Formula  Symmetry  System  Method  Remark  Result
amorphous SiO2 with 4.1 OH per nm²  -  reaction WF6 → WF5* + F* at a full inhibitor layer of (dimethylamino)trimethylsilane (bound by SiMe3(NMe2) + H* → SiC3H9* + C2H7N; 2.8 per nm²), less one molecule per cell,, 1.45 nm² cell  r2SCAN+rVV10  an unconfirmed saddle; one patch of a glass that a learned potential made; the slab has a lower form  interatomic distance between the reacting tungsten and oxygen atoms at the transition state 1.93 angstrom; interatomic distance between the reacting fluorine and silicon atoms at the transition state 1.66 angstrom; interatomic distance between the reacting tungsten and fluorine atoms at the transition state 2.30 angstrom; interatomic distance between the reacting oxygen and silicon atoms at the transition state 2.27 angstrom
HexSH adsorbed on hydroxylated anatase TiO2(001), with 4.7 terminal OH per nm²  -  coverage 0.78 per nm², intact  r2SCAN+rVV10  the real surface's reconstruction is left out  substrate deformation energy E_def,sub 0.35 eV; E_def(adsorbate) 0.04 eV; E_int between the deformed adsorbate and surface -1.31 eV; non-local van der Waals contribution to the adsorption energy -0.52 eV
OH-terminated amorphous Al2O3 (7.2 OH nm⁻²)  -  reaction O-H* + HfCl4 → O-HfCl3* + HCl at a full inhibitor layer of aniline (bound by aniline + OH* → C6H6N* + H2O; 4.5 per nm²), less one molecule per cell,, 1.11 nm² cell, gas at 10 Pa  transition-state theory on rev-vdW-DF2//r2SCAN+rVV10  not checked against measurements; a higher saddle may lie on the way; from a constrained structure, not a true saddle; one patch of a glass that a learned potential made; the slab has a lower form; with estimated vibrations  common logarithm of the net per-site reaction rate in s⁻¹ at 150 °C, competition from other reactions ignored 1.0; common logarithm of the net per-site reaction rate in s⁻¹ at 250 °C, competition from other reactions ignored 0.9; common logarithm of the net per-site reaction rate in s⁻¹ at 350 °C, competition from other reactions ignored 0.7
dissociative electron attachment to gas-phase GeBr2I2 yielding GeBrI2⁻ + Br  -  -  B2GP-PLYP-D3(BJ)//ωB97X-D3(BJ)  not checked against measurements  Eth (thermochemical, 0 K) -0.75 eV
CH3C(CH2)(CH3)N* → CH3C(CH2)CH3* + N* on the Si-terminated tetragonal WSi2(112) surface  -  -  harmonic transition-state theory on r2SCAN+rVV10//rev-vdW-DF2  the same calculation in rev-vdW-DF2 missed its lab check on barriers  log10 of the forward rate constant in s⁻¹ at 200 °C 6.3; log10 of the forward rate constant in s⁻¹ at 300 °C 7.7; log10 of the forward rate constant in s⁻¹ at 400 °C 8.6; log10 of the site-normalized backward rate constant in s⁻¹ at unit coverages, 300 °C 7.9
gaseous Sn(SH)  -  name: (sulfanyl)tin  ωB97M-V//ωB97X-D3(BJ)  -  Sn 5p character of the vertically ionized orbital 93 %; r_rms of the orbital vacated on vertical ionisation 1.9 angstrom
NiSi  No. 62  Ga diffusion via vacancies, on Si's site, paired with a vacancy of Si, axes b < a < c  r2SCAN  -  QTAIM charge of Ga in the ground-state configuration 0.44 e; μ(Ga) in the lowest-energy state 0.0 μ_B; ΔV_rel (ground state) -2.8 Å3; closest Ga-Ni contact in the lowest-energy structure 2.33 angstrom; closest Ga-Si contact in the lowest-energy structure 2.60 angstrom
gas-phase abstraction reaction of WOCl4 with CH3 to give WOCl3 and CH3Cl  -  -  transition-state theory with Eckart tunneling on ωB97M-V//ωB97X-D3(BJ)  not checked against measurements; strong spin-orbit coupling is left out  log10 of the ratio of reaction rate to collision rate at 100 °C in the high-pressure limit -5.1; log10 of the ratio of reaction rate to collision rate at 200 °C in the high-pressure limit -4.7; log10 of the ratio of reaction rate to collision rate at 300 °C in the high-pressure limit -4.4; log10 of the ratio of reaction rate to collision rate at 400 °C in the high-pressure limit -4.2